{"formula": "clean copper (100) surface", "case": "ordered monolayer of the amine C6H7N (R-NH2 → RNH2*, R = phenyl)", "xc": "r2SCAN+rVV10 on rev-vdW-DF2 geometries", "remark": "not checked against measurements; a small difference, which magnifies errors; at one density or more, not every molecule is bonded to the surface", "reaction energy ΔEr per molecule inserted into the monolayer (from 3.94 to 4.51 molecules/nm², negative if downhill) [eV]": -1.0, "reaction energy ΔEr per molecule inserted into the monolayer (from 4.51 to 5.26 molecules/nm², negative if downhill) [eV]": -0.1}
{"formula": "bare WC(0001), ending in W", "case": "ordered monolayer of the phosphonic acid C18H39O3P (R-PO(OH)2 → RPO3H* + ½ H2, R = octadecyl)", "xc": "optB88-vdW on rev-vdW-DF2 geometries", "remark": "not checked against measurements; a small difference, which magnifies errors", "reaction energy ΔEr per molecule inserted into the monolayer (from 3.42 to 3.90 molecules/nm², negative if downhill) [eV]": -5.5, "reaction energy ΔEr per molecule inserted into the monolayer (from 3.90 to 4.55 molecules/nm², negative if downhill) [eV]": -6.8}